{"compound": "Zr4Al3", "space_group": "P6/mmm", "system": "0.2 at.% excess Al", "method": "r2SCAN + dilute-defect thermodynamics", "remark": "this method missed its lab check on diffusion in compounds; uses lower magnetic states in which it wasn't relaxed", "Arrhenius activation energy of D_⊥c for the Zr antisite-vacancy pair at 300 °C, including defect formation and migration [eV]": 7.43, "Q_eff for basal-plane diffusion via divacancies at 300 °C, E_f + E_m [eV]": 6.07}